DFT results

- Cd2SeS (space group #156), 2:2 superlattice: DD-RSH-CAM calculated band gap 1.9 eV
- RhRuMoW (space group #99), 1:1 superlattice: TM electronic density of states near the Fermi level (within about 0.4 eV) 0.763 states/eV per atom